First-principles data

formula	space group	case	theory	remark	result
Ti3Zn2Cd	#65	-	hybrid DFT (HSE06)	-	frequency of the lowest Γ-point optical mode (negative values denote imaginary frequencies) 130.8 cm^-1
MnIrCoSi	F-43m	at 12 GPa	HISS	-	frequency of the lowest Γ-point optical mode (negative values denote imaginary frequencies) 229.6 cm^-1
rock-salt NbC	Fm-3m	-	DFT-LDA	-	DOS within ~0.2 eV of EF 0.363 states/eV per atom; Fermi-surface average of vF 8.088 10⁵ m/s
RbMg4Sb3	#123	at 8 GPa	vdW-DF2	without LO-TO splitting	highest-frequency Γ mode without LO–TO splitting 304 cm^-1
W2IrAg	Pmmm	-	DFT (PBEsol)	-	ρ(300 K) 17.1 μΩ·cm
Ti3RePt2	#123	-	DFT-LDA	-	cell volume per atom 14.8 Å^3/atom
KSr2O6I	#148	-0.75% (11-20) biaxial strain	DFT (PBEsol)	-	low-frequency dielectric constant 10.3
LaAgCuZn3	#38	-	SG4	-	DOS within ~0.4 eV of EF 0.480 states/eV per atom
Sc3C2	#164	-	PET-MAD-S 1.6 (machine-learned potential)	doubtful: it relaxed to a cell whose proportions differ from the given one's by over 8%; without LO-TO splitting	highest-frequency Γ mode without LO–TO splitting 522 cm^-1
Pb2MgSnTe4	#99	-	hybrid DFT (HSE06)	-	cell volume per atom 32.1 Å^3/atom
K3Cu3As2	R-3m	-	DFT (PBEsol)	doubtful	low-frequency dielectric constant 12.8
In2TeSe	#99	-	DFT (PBEsol)	-	bulk modulus B0 43 GPa
CaYSeS	#160	under +1.2% shear between [0001] and [1-100]	DFT (PBEsol)	-	frequency of the lowest Γ-point optical mode (negative values denote imaginary frequencies) 155.1 cm^-1
MgAlBF8	#8	-	vdW-DF2	-	MgB2F8–MgAl2F8 mixing energy (C2/m endmembers as reference) 10.87 meV atom⁻¹
Ge4SSeTe2	#160	-0.5% (0001) biaxial strain	DFT (PBEsol)	-	frequency of the lowest Γ-point optical mode (negative values denote imaginary frequencies) 50.95 cm^-1
BaHfV2O8	#164	-1% (10-10) biaxial strain	hybrid DFT (HSE06)	-	computed smallest valence-to-conduction band gap at the same k-point 4.576 eV